Calculated properties

Compound	System	Method	Remark	In segregation energy relative to the film center, negative when favorable [eV per In]
β-Ga2O3(100) slab in vacuum (6 cation layers, bulk space group C2/m)	p(2×1), bare surfaces, 1 In_Ga per 35 Å² cell in the top cation layer, hkl on a = 12.2, b = 3.0, c = 5.8 Å	one-shot HSE06 on r2SCAN+rVV10 orbitals and geometries	the same calculation in r2SCAN+rVV10 missed its lab check	-0.387